1. η-Nb3Fe3N: DFT-r2SCAN average on-site IFC (Nb) 205 N/m, average on-site IFC (Fe) 172 N/m, average on-site IFC (N) 239 N/m
2. Fe4OF6 (#137): r²SCAN+U average on-site IFC (Fe) 155 N/m, average on-site IFC (O) 185 N/m, average on-site IFC (F) 100 N/m
3. TbBi2O4Cl (#123): DFT-r2SCAN average on-site IFC (Tb) 197 N/m, average on-site IFC (Bi) 220 N/m, average on-site IFC (O) 160 N/m, average on-site IFC (Cl) 30 N/m
4. CeNF (#129): DFT-r2SCAN average on-site IFC (Ce) 250 N/m, average on-site IFC (N) 173 N/m, average on-site IFC (F) 67 N/m
5. Bi3O4Cl (C2/c): DFT-r2SCAN average on-site IFC (Bi) 232 N/m, average on-site IFC (O) 160 N/m, average on-site IFC (Cl) 25 N/m
6. wurtzite-stannite Ag2ZnGeS4: DFT-r2SCAN average on-site IFC (Ag) 48 N/m, average on-site IFC (Zn) 98 N/m, average on-site IFC (Ge) 244 N/m, average on-site IFC (S) 143 N/m
7. full-Heusler Ni2HfSn: DFT-r2SCAN average on-site IFC (Ni) 58 N/m, average on-site IFC (Hf) 174 N/m, average on-site IFC (Sn) 163 N/m
8. Ba3Sc2O6 (#139): DFT-r2SCAN average on-site IFC (Ba) 106 N/m, average on-site IFC (Sc) 290 N/m, average on-site IFC (O) 129 N/m
9. pyrochlore Tm2Ru2O7: DFT-r2SCAN average on-site IFC (Tm) 191 N/m, average on-site IFC (Ru) 463 N/m, average on-site IFC (O) 212 N/m
10. V3Te2 (#139): r²SCAN+rVV10 average on-site IFC (V) 120 N/m, average on-site IFC (Te) 110 N/m
11. Ca2Rh (Fm-3m): DFT-r2SCAN average on-site IFC (Ca) 54 N/m, average on-site IFC (Rh) 53 N/m
12. In4Te3 (#58): r²SCAN+rVV10 average on-site IFC (In) 75 N/m, average on-site IFC (Te) 76 N/m